* a free-standing (0001) film of 8 cation layers cut from α (corundum, R-3c) Al2O3, indexed on a 4.8 × 4.8 × 13.0 Å cell, with 2 H2O taken up on each face per 20 Å² cell: one-shot HSE06 on r²SCAN+rVV10 orbitals and geometries (remark: not checked against measurements) energy with respect to the bulk α phase (corundum, R-3c) and gas-phase H2O at 0 K -25.8 meV per cation